Simulation summary

optB88-vdW//rev-vdW-DF2 predicts that CHCHC* dissociation into CHC* and CH* on Mo(321) (remark: not checked against measurements) has a reaction energy with each species adsorbed separately of -0.24 eV.

RPBE//rev-vdW-DF2 gives the reaction Co(Cp)* + O* → Co* + cyclo[CH(O)CHCHCHCH]* on Co(0001) (remark: this method puts whole depositions too far uphill) a reaction energy with each species adsorbed separately of 1.85 eV.

optB88-vdW//rev-vdW-DF2 predicts that CF3C(O)2CHC(CF3)O* dissociation into CHC(CF3)O* and CF3C(O)O* on Ru(0001) (remark: not checked against measurements) has a reaction energy with each species adsorbed separately of -0.66 eV.

r2SCAN+rVV10 gives the reaction [C2H3O2]* + Ru(chd)(CO)3 → [C2H3O2]Ru(chd)(CO)2* + CO (Ru(chd)(CO)3 = tricarbonyl(1,3-cyclohexadiene)ruthenium) at a full inhibitor layer of acetic acid (bound by AcOH + OH* → C2H3O2* + H2O; 0.7 per nm²) on methylated amorphous SiO2 (a model of SiOCH), with 2.8 Si-CH3 and 1.4 OH per nm² (1.45 nm² cell) (remark: not checked against measurements; one patch of a glass that a learned potential made; the slab may have a lower form) a ΔEr for forming the adsorbed products from the non-interacting reactants of 1.08 eV and a net reaction energy with reactants and products at infinite separation of 1.19 eV.

r2SCAN+rVV10 predicts that the reaction MoF6 → MoF5* + F* (with further changes of bonds) on bare C54-TiSi2(001) (1.57 nm² cell) (remark: not checked against measurements; other bonds change too; the slab has a lower form) has a ΔEr for forming the adsorbed products from the non-interacting reactants of -5.34 eV.

RPBE//rev-vdW-DF2 predicts that the ring opening of adsorbed cyclo[CCCH2CCHCHCHCH] to adsorbed CH2CCHCHCHCHCC on the Si-terminated (011) surface of PtSi (lattice parameters b < a < c) (remark: not checked against measurements) has a reaction energy with each species adsorbed separately of -0.84 eV.

r2SCAN+rVV10 gives the reaction BuSH → SBu* + H* (by S-H scission, opening one of the surface's Si-Ge bonds; BuSH = butanethiol) on Si0.5Ge0.5(100), with OH on each dimer's Si and H on its Ge, on alternate sides of the row (1.22 nm² cell) (remark: not checked against measurements; one random arrangement of the alloy) a ΔEr for forming the adsorbed products from the non-interacting reactants of -0.82 eV.

r2SCAN+rVV10//rev-vdW-DF2 gives the elementary step Zn(C2H5)(hfac)* → hfac* + Zn(C2H5)* over Ir(111) (hfac: hexafluoroacetylacetonate) (remark: this method puts whole depositions too far uphill) a reaction energy with each species adsorbed separately of 0.42 eV.

PBE0-D3(BJ) on r2SCAN+rVV10 geometries gives the reaction Si-Si + H2 → Si-H + H-Si of one molecule with one Si-Si bond in hydrogenated amorphous silicon, with 10% H (modelled as H12Si108) (at one 2.34 Å bond picked for a low transition state, with the attacked Si bonded to 4 Si, and the leaving Si to 4 Si at angles of 93°, 104° and 139° to the bond) (remark: the same calculation in r2SCAN+rVV10 missed its lab check on reaction energies; a learned potential made the glass; some cells of the glass have a lower form) a reaction energy ΔE referenced to the isolated molecule and the bare glass, negative if favorable of -0.01 eV.

r2SCAN+rVV10//rev-vdW-DF2 gives the *BH2OCH(CH2N(CH3)2)(CH3) → *dmap + *BH2 step on copper (111) (dmap: 1-dimethylamino-2-propoxide) (remark: not checked against measurements) a reaction energy with each species adsorbed separately of 0.65 eV.

rev-vdW-DF2//r2SCAN+rVV10 gives the etch step *NiCl + *Cl → NiCl2(g) (the Ni is an adatom, and takes Cl from the terrace) on NiAl(110) with 1.1 Cl per nm² on the terrace (0.92 nm² cell) (remark: not checked against measurements; a structure isn't fully relaxed) a surface reaction energy before product desorption of -0.06 eV.

optB88-vdW//rev-vdW-DF2 gives dissociation of adsorbed CH into C and H adatoms on the Si-terminated TaSi2(10-12) surface (remark: not checked against measurements; the surface itself rearranges) a reaction energy with each species adsorbed separately of 0.79 eV.

optB88-vdW//rev-vdW-DF2 predicts that the reaction Mo((CH3)3CN)2(N(CH3)2)(NH3)* → Mo((CH3)3CN)2(N(CH3)2)* + NH3* on Mo/N-terminated β-Mo2N(001) (remark: this method puts whole depositions too far uphill; the program warned about an electronic state) has a reaction energy with each species adsorbed separately of -0.60 eV.

ωB97M-V//r2SCAN+rVV10 gives the reaction N-H* + SiH3Me → N-SiH2Me* + H2 (SiH3Me = methylsilane) on amorphous Si3N4 surface with 4.3 NH2 nm⁻² and 4.3 NH nm⁻² (1.16 nm² cell) (remark: not checked against measurements; its edge-sharing tetrahedra may be unusually reactive; one patch of a glass that a learned potential made; the slab has a lower form) a ΔEr for forming the adsorbed products from the non-interacting reactants of -0.87 eV, a net reaction energy with reactants and products at infinite separation of -0.77 eV and a desorption energy of the gaseous by-product of 0.10 eV.

HSE06-D3(BJ)//r2SCAN+rVV10 gives the etch step Cl2(g) → 2 Cl (each on 1 Si) (Cl2 breaking its Cl-Cl bond) on bare Si(100), with buckled dimers (p(2×2)) (1.18 nm² cell) (remark: not checked against measurements) an energy of reaction, separated reactants to product of -5.26 eV and a reaction energy from the separated reactants to the product, at the best site found of -5.40 eV.

r2SCAN+rVV10 gives the reaction Si-CH3 + HCl → Si-Cl + CH4 of one molecule with one Si-CH3 bond in porous low-k organosilicate glass (SiCOH) with two methyl groups per three Si atoms (simulated as Si27C18O45H54) (at one 1.84 Å bond picked for a low product, with the attacked Si bonded to 3 O and 1 C, and the leaving C to 3 H and 1 Si at angles of 110°, 111° and 111° to the bond) (remark: this method missed its lab check on reaction energies; the glass is a bond-switching model) a reaction energy E_rxn (w.r.t. the isolated molecule and bare glass, by-product outgassed, negative if downhill) of -1.08 eV.

optB88-vdW//rev-vdW-DF2 predicts that the reaction TaCl4* → TaCl3* + Cl* on N-terminated ε-TaN(10-11) (remark: this method puts whole depositions too far uphill) has a reaction energy with each species adsorbed separately of -0.72 eV.

RPBE//rev-vdW-DF2 predicts that the dissociation of adsorbed CH3CHC into adsorbed CH2CHC and H on Rh(111) (remark: not checked against measurements) has a reaction energy with each species adsorbed separately of 0.30 eV.

HSE06-D3(BJ)//r2SCAN+rVV10 gives the reaction O-H* + MoO2Cl2 → O-MoO2Cl* + HCl at a full inhibitor layer of aniline (bound by aniline + OH* → C6H6N* + H2O; 4.5 per nm²) on amorphous Al2O3 with 7.2 OH per nm² (1.11 nm² cell) (remark: not checked against measurements; one patch of a glass that a learned potential made; the slab has a lower form) a net reaction energy with reactants and products at infinite separation of 0.72 eV.

r2SCAN+rVV10//rev-vdW-DF2 gives *AlI3 + *RhCl3 → *AlClI3 + *RhCl2 on the mixed Al/Rh-terminated RhAl(110) surface (remark: this method puts whole depositions too far uphill) a reaction energy with each species adsorbed separately of -0.50 eV.

optB88-vdW//rev-vdW-DF2 predicts that the reaction Ir(acac)(CO)2* + H* → Ir(CO)2* + Hacac* on Si-terminated IrSi(011) (axes b < a < c) (Hacac: acetylacetone (enol), acac: acetylacetonate) (remark: this method puts whole depositions too far uphill) has a reaction energy with each species adsorbed separately of -0.82 eV.

r2SCAN+rVV10//rev-vdW-DF2 predicts that splitting of AlH(CH3)Cl* into AlHCl* + CH3* on the mixed aluminum/scandium-terminated Al3Sc(111) surface (remark: this method puts whole depositions too far uphill) has a reaction energy with each species adsorbed separately of 0.10 eV.

RPBE//rev-vdW-DF2 gives the HBr(a) → Br(a) + H(a) dissociation step on the Al-terminated Al3Ta(110) facet (remark: not checked against measurements) a reaction energy with each species adsorbed separately of -1.27 eV.

RPBE//rev-vdW-DF2 gives the reaction SiHCl2* → SiHCl* + Cl* on Si-terminated NiSi2(111) (remark: not checked against measurements) a reaction energy with each species adsorbed separately of -0.05 eV.